DD-RSH-CAM gives a Fe_C center in orthorhombic Si2CN4 [Aea2, #41] (remark: this method missed its lab check on levels) an emission width at 300 K (electron capture at charge 0) of 0.69 eV.
HSE06 ΔSCF on r2SCAN+rVV10 geometries predicts that a surface Mg atom (bonded to 5 O, and to F of the adsorbate; level with the adsorbate-free surface's top heavy atom; one of 2 alike) beside intact adsorbed BF3 on clean (100)-oriented MgO surface (adsorption density 0.71 nm⁻²) (remark: its lab check passed, but had no case like this; its calibration, in a metal, may not carry over) has a core-level Mg 2p3/2 binding energy (from the vacuum level of the adsorbate-free surface, calibrated to one measured line) of 54.01 eV.
harmonic transition-state theory on rev-vdW-DF2 gives the surface reaction HCHO_ads → HCO_ads + H_ads on Mo(110) with 2.7 × 10¹⁴ cm⁻² of preadsorbed CH2CHCH2 (A = 1.12 nm²) (remark: this method missed its lab check on clean surfaces' barriers) a log10 of the forward rate constant in s⁻¹ (200 °C) of 9.3, a log10 of the forward rate constant in s⁻¹ (300 °C) of 10.0, a log10 of the forward rate constant in s⁻¹ (400 °C) of 10.5 and a log10 of the backward rate constant in s⁻¹ (300 °C, per site at unit coverages) of 3.5.
binary-encounter-Bethe (BEB) theory on Hartree-Fock orbitals with an ωB97M-V threshold gives gaseous Te(SiMe3)F (name: fluoro(trimethylsilyl)tellurium) (remark: this method missed its lab check) a peak total electron-impact ionization cross section of 17.2 Å².
HSE predicts that the V_O-La_Zr complex in monoclinic ZrO2 [P21/c, #14] (charge +2, spin 1/2, on the O site with 3 Zr at a mean 2.09 Å, about C1 symmetry, nucleus: Zr with 6 O at 1.98 to 2.15 Å, 2.15 Å from the atom with the most spin) (remark: the isotropic part is numerically unsure by about 3 MHz; the isotropic part lacks core polarization) has a principal ⁹¹Zr hyperfine value (smallest in size) of 12.0 MHz, a principal ⁹¹Zr hyperfine value (middle in size) of 12.6 MHz and a principal ⁹¹Zr hyperfine value (largest in size) of 13.3 MHz.
r2SCAN+rVV10 gives brookite TiO2 with 2 Ca for Ti and 2 O vacancies in 8 formula units (stress-free, lowest-energy arrangement identified) (remark: this method missed its lab check; the rutile cell is probably only metastable; the rutile cell is partly reconstructed; the brookite cell is probably only metastable; the brookite cell is partly reconstructed; these methods wrongly put other TiO2 phases below rutile; the brookite cell's phonons weren't tested) an energy relative to the rutile phase of -139.1 meV per formula unit.
RPBE on r2SCAN+rVV10 geometries gives a polar Pca2_1 Hf0.5Zr0.5O2(001) slab between the O faces of two RuO2(100) electrodes shorted together (8 cation planes thick, ordered alloy, rutile RuO2 strained to fit the film, abrupt single-domain model, polarization counted from cubic fluorite, with 1/2 N added for each outermost cation at its top interface) (remark: not checked against measurements; an energy is sensitive to spin) an energy difference between the polarities (polarized up minus down) of -0.41 J/m².
ωB97M-V//ωB97X-D3(BJ) predicts that the product complex of the gas-phase protolysis Rh(EtCp)(chd) + N2H4 → Rh(NH2NH)(chd) + EtCpH (singlet; EtCpH: 1-ethylcyclopentadiene, chd: 1,3-cyclohexadiene) (remark: not checked against measurements) has an enthalpy at 298 K relative to the separated reactants of 111.4 kJ/mol.